Simulation summary

TaW3B4 (#25), (111)-oriented surface
functional: r2SCAN meta-GGA
adsorption energy of whole H2O in r2SCAN: -0.98 eV

MgZr4N5 (#87), (001)-oriented surface
functional: r2SCAN meta-GGA
adsorption energy of whole H2O in r2SCAN: -0.64 eV

Ru2TiSi (#225), (110)-oriented surface
functional: r2SCAN meta-GGA
adsorption energy of whole H2O in r2SCAN: -0.94 eV

LiAg3Mn2O6 (#12), (13-1)-oriented surface
functional: r2SCAN meta-GGA
adsorption energy of whole H2O in r2SCAN: -0.82 eV

double perovskite Ba2MnWO6, (111)-oriented surface
functional: r2SCAN meta-GGA
adsorption energy of whole H2O in r2SCAN: -0.84 eV

Tb3Co2Ge4 (#12), (001)-oriented surface
functional: r2SCAN meta-GGA
adsorption energy of whole H2O in r2SCAN: -0.91 eV

Ga2GeTe (I-42d), (110) surface
functional: r2SCAN meta-GGA
adsorption energy of whole H2O in r2SCAN: -0.75 eV

MnZn15 (#187), (0001)-oriented surface
functional: r2SCAN meta-GGA
adsorption energy of whole H2O in r2SCAN: -0.20 eV

Ag5Ga2 (C2/c), (010) surface
functional: r2SCAN meta-GGA
adsorption energy of whole H2O in r2SCAN: -0.32 eV

Tb2Cd7 (#164), (0001)-oriented surface
functional: r2SCAN meta-GGA
adsorption energy of whole H2O in r2SCAN: -0.28 eV

Pt15AlSn4 (#123), (115)-oriented surface
functional: r2SCAN meta-GGA
adsorption energy of whole H2O in r2SCAN: -0.64 eV

Hf4C3N (#166), (01-18)-oriented surface
functional: r2SCAN meta-GGA
adsorption energy of whole H2O in r2SCAN: -0.82 eV

TiOsGe (#46), (110)-oriented surface
functional: r2SCAN meta-GGA
adsorption energy of whole H2O in r2SCAN: -1.07 eV

Nd5Te6 (#12), (10-1)-oriented surface
functional: r2SCAN meta-GGA
adsorption energy of whole H2O in r2SCAN: -0.81 eV

FeIr5 (#65), (131)-oriented surface
functional: r2SCAN meta-GGA
adsorption energy of whole H2O in r2SCAN: -0.52 eV

ordered Hf0.5Zr2Ti0.5Si2 (#83), (121)-oriented surface
functional: r2SCAN meta-GGA
adsorption energy of whole H2O in r2SCAN: -1.38 eV

LiZrGe (#129), (001)-oriented surface
functional: r2SCAN meta-GGA
adsorption energy of whole H2O in r2SCAN: -0.96 eV

Pd, (111)-oriented surface
functional: r2SCAN meta-GGA
adsorption energy of whole H2O in r2SCAN: -0.37 eV

Ta5Rh (#12), (001)-oriented surface
functional: r2SCAN meta-GGA
adsorption energy of whole H2O in r2SCAN: -1.03 eV

NiAs-type CuSn (#194), (11-22)-oriented surface
functional: r2SCAN meta-GGA
adsorption energy of whole H2O in r2SCAN: -0.35 eV

Nb2Cr2C3 (#12), (31-1)-oriented surface
functional: r2SCAN meta-GGA
adsorption energy of whole H2O in r2SCAN: -0.76 eV

Na3Sn4S8 (C2/m), (001) surface
functional: r2SCAN meta-GGA
adsorption energy of whole H2O in r2SCAN: -0.55 eV

Hf2InC MAX phase, (0001)-oriented surface
functional: r2SCAN meta-GGA
adsorption energy of whole H2O in r2SCAN: -1.00 eV